Computed values

Sc4AuNi2Zn in #166
functional: GGA-PBEsol
minimum optical phonon frequency ω_min at the Γ point (imaginary modes negative): 54.49 1/cm

Mg2LaAu2Ga2 in R-3m
functional: PET-MAD-S 1.6 (machine-learned potential)
minimum optical phonon frequency ω_min at the Γ point (imaginary modes negative): 62.62 1/cm

Na2ZnBr4 in #65
functional: GGA-PBEsol
minimum optical phonon frequency ω_min at the Γ point (imaginary modes negative): 53.41 1/cm

Ba2AuO2F in #166
functional: GGA-PBEsol
minimum optical phonon frequency ω_min at the Γ point (imaginary modes negative): 44.86 1/cm
one-third of the trace of the high-frequency dielectric tensor: 3.765
polarization-averaged long-wavelength refractive index: 1.940
optical anisotropy Δn (ne − no): -0.055

TaPd7 in #225
functional: EAM (force field)
minimum optical phonon frequency ω_min at the Γ point (imaginary modes negative): 35.18 1/cm

elemental chlorine (Cl) in #64, at 1.5 GPa
functional: r²SCAN+D3(BJ)
minimum optical phonon frequency ω_min at the Γ point (imaginary modes negative): 58.19 1/cm

Rh6Zn3Al2Ga in #65
functional: GGA-PBEsol
minimum optical phonon frequency ω_min at the Γ point (imaginary modes negative): 99.46 1/cm

In4ZrTe4 in P-1
functional: r²SCAN
minimum optical phonon frequency ω_min at the Γ point (imaginary modes negative): 25.22 1/cm

TaMn4Al3 in #123
functional: HSE
remark: doubtful
minimum optical phonon frequency ω_min at the Γ point (imaginary modes negative): 91.10 1/cm

Ba2AlBi5 in I4mm
functional: r²SCAN
minimum optical phonon frequency ω_min at the Γ point (imaginary modes negative): 26.86 1/cm

Cu2ZnSnSTe3 in #8
functional: MACE-MPA-0 (machine-learned potential)
minimum optical phonon frequency ω_min at the Γ point (imaginary modes negative): 51.94 1/cm

Sc5Ir4Pd in #123
functional: MACE-MPA-0 (machine-learned potential)
minimum optical phonon frequency ω_min at the Γ point (imaginary modes negative): 48.49 1/cm